interstitial H atom near the interface of a GeO₂ layer on Ge(001), depth of 1.7 Å in amorphous GeO₂ from interface 1, 1 O neighbor(s) in charge state +1, 1 H neighbor(s) in charge state -1 by HSE06 (remark: one site in one model; the H stays a proton, with its electrons on the stack's own atoms; this method missed its lab check) => isotropic Ge-73 hyperfine coupling of the atom with the most spin (charge state 0) -376.1 MHz